{"compound": "NbGaPb₂O₆", "space_group": "No. 123", "method": "GGA-PBEsol", "formation energy [eV per atom]": -1.95}
{"compound": "Sn₂AgMgSr", "space_group": "No. 119", "method": "r²SCAN", "formation energy [eV per atom]": -0.47}